C₁₃H₁₇BrO₅S in #4
functional: r2SCAN+rVV10
Br quadrupolar coupling constant CQ (absolute value): 480 MHz
highest-frequency Br NQR line: 240 MHz

Dy2Fe17N3 in R-3m
functional: r²SCAN
nearest-neighbour Fe–N distance: 1.88 angstrom
closest Fe–Fe contact distance: 2.42 angstrom
nearest-neighbour Dy–N distance: 2.51 angstrom